compound & space group & system & functional & computed bandgap [eV] \\
\hline
Ag5Cu2 & #12 & (100) facet, 4.7 Å film & HSE06 hybrid DFT & 0.00 \\
Mo5Al3 & I4/mcm & (001) surface, 8.8 Å film & HSE06 hybrid DFT & 0.00 \\
Nb4Ag3 & P6/mmm & - & HSE06 hybrid DFT & 0.00 \\
Rh4Al & #87 & (110) facet, 8.4 Å film & DFT (PBEsol) & 0.00 \\